DFT results

wurtzite AlN, nitrogen-site sulfur adjacent to aluminum-site zirconium, charge -1, spin 1/2, about C1 symmetry, nucleus: Al with 4 N at 1.82 to 1.91 Å, 3.12 Å from the atom with the most spin
functional: DD-PBE0 on HSE06 geometries
remark: the ground state is unsure
²⁷Al quadrupolar coupling constant: -5.49 MHz
net spin within the atom's Voronoi cell: 0.004 electrons